Simulation summary

Formula; Space group; System; Method; Remark; Substitution energy [eV]
PdAl2; Fm-3m; Hg substituting for Al, 1 in 32; r²SCAN+rVV10+SOC; doubtful: it includes the strain energy of another functional's geometry; 1.2